Crystal, Space group, System, Method, Remark, Result
Lu2Si2O7, "P43212, no. 96", electrons as charge carriers, HSE06 + SOC, -, thermopower at 300 K for a doping level of 1e+18 cm⁻³ -392 μV/K; thermopower at 300 K for a doping level of 1e+19 cm⁻³ -202 μV/K; thermopower at 300 K for a doping level of 1e+20 cm⁻³ -63 μV/K
Cu2InAlTe4, "I-4, no. 82", positive charge carriers (holes), r2SCAN + SOC, "The undoped crystal's own electrons and holes change the coefficient by 10 μV/K or more up to 10¹⁸ per cm³ at 900 K, and the second set's often at heavier doping and lower temperature too. Those values hang on the gap, and on giving electrons and holes the same relaxation time. r2SCAN usually makes a gap too narrow. HSE06 gives these bands a gap of 1.34 eV", thermopower at 300 K for a doping level of 1e+18 cm⁻³ 459 μV/K; thermopower at 300 K for a doping level of 1e+19 cm⁻³ 268 μV/K; thermopower at 300 K for a doping level of 1e+20 cm⁻³ 107 μV/K; thermopower at 300 K for a doping level of 1e+21 cm⁻³ 38 μV/K